Computed values

When the (110) face of Nb$_5$In in P4/mmm, #123 (slab thickness = 7.2 Å) is calculated with r²SCAN+rVV10, the work function φ is 4.67 eV.

We ran OFR2 on Ga substituting for Au in Zr2AuAl2 in C2/m (1 in 6) (remark: doubtful: it includes the strain energy of another functional's geometry) and found that its ΔE$_{sub}$ is 0.16 eV.

When MgLa$_2$Pd$_3$As$_4$ in P-4m2, #115 is calculated with r2SCAN, the cell parameter a is 4.407 angstrom and the c is 10.47 angstrom.

We ran r2SCAN on the (11-20) surface of La2Pt2SbP in P3m1 (4.4 Å film) and found that its specific surface energy is 0.96 J/m^2.

We ran PBEsol on ZrCoSi in Pnma and found that its electronic density of states near the Fermi level (within about 0.4 eV) is 0.713 states/eV per atom.

When the (010) face of AlCu in P2$_1$/m, #11 (slab thickness = 10.0 Å) is calculated with r2SCAN, the electronic density of states near the Fermi level (within about 0.2 eV) is 0.372 states/eV per atom.

We ran PBEsol on the Se$_{\mathrm{Sn}}$ defect in Cu$_2$SnTe$_3$ in Cm, #8 (substituted fraction x = 1/5) and found that its electronic density of states near the Fermi level (within about 0.4 eV) is 0.346 states/eV per atom.

When TiMoCo$_6$ in Pmm2, #25 is calculated with optPBE-vdW, the electronic density of states near the Fermi level (within about 0.4 eV) is 1.208 states/eV per atom, the spin polarization around the Fermi energy is -35.97 % and the largest local spin magnetic moment μ$_{spin}$ is 1.060 Bohr magnetons.

We ran r2SCAN on the Sn$_{\mathrm{P}}$ defect in CuPN$_2$ in I-42d, #122 (substituted fraction x = 1/10) and found that its total spin moment m$_s$ of the cell is 1 Bohr magnetons and its largest local spin magnetic moment μ$_{spin}$ is 0.107 Bohr magnetons.

When Ca$_3$ZrTa$_3$N$_8$ in R-3m, #166 is calculated with r2SCAN, the cell parameter a is 6.319 angstrom and the c is 16.81 angstrom.

When the Te$_{\mathrm{Se}}$ defect (site 1 of 3) in a sheet of gallium selenide (GaSe) (substituted fraction x = 1/18) is calculated with r2SCAN, the VBM depth below vacuum is 5.74 eV.

When a sheet of ZnSbI in Cmcm, #63 (1L) is calculated with TASK, the computed smallest direct gap is 1.441 eV.

When the V$_{\mathrm{Ga}}$ (q = 0) defect (site 2 of 2) in Sc$_3$InGa$_2$N$_6$ in Amm2, #38 (24-atom cell, μ$_i$ = μ$_i$(pure element)) is calculated with TPSS (remark: doubtful: it includes the strain energy of another functional's geometry), the E$_{form}$ is 4.80 eV.

We ran HISS on the (010) face of Ba$_2$ThAg$_2$Se$_5$ in C2/m, #12 (slab thickness = 4.3 Å) and found that its computed energy gap is 3.06 eV.

We ran r²SCAN-L on Nb$_3$C$_2$ in R-3c, #167 and found that its electronic density of states near the Fermi level (within about 0.4 eV) is 0.443 states/eV per atom.

When the (111) surface of Na2PdH6 in Fm-3m (8.3 Å film) is calculated with PBEsol, the conduction band minimum below the vacuum level is 2.50 eV.